Calculated properties

thermal ALD of Rh on Rh(100) using CpRh(butadiene) followed by O₂ and then H₂, doses: 10 Pa for 2 s then 100 Pa for 10 s then 100 Pa for 10 s, with 5 s purges | a mean-field microkinetic model on rev-vdW-DF2 (worse than guessing on published processes) (remark: this model missed its lab check; the precursor already loosens a ligand as it lands; the model has no sink for the precursor's carbon, so any that stays limits growth; saturation is unsure, as dense layers rebuild the surface; the precursor may go on decomposing, so the real window may end far lower; the film may be impure; the window has gaps) | minimum temperature of the ALD window, scanned from 50 to 400 °C 50 °C